DFT results

When a single antimony impurity atom in fluorite-type NiSi2 is calculated with r2SCAN (remark: it replaces Si), the solution enthalpy at the solid solubility limit is 1.98 eV and the solute relaxation volume is 14.4 Å³ per solute atom.
When the (100) face of Ba2Gd(BO3)2Cl (P2_1/m) (O-terminated, with Ba beneath, from the bulk band edges) is calculated with r2SCAN, the CBM depth below vacuum is 1.15 eV.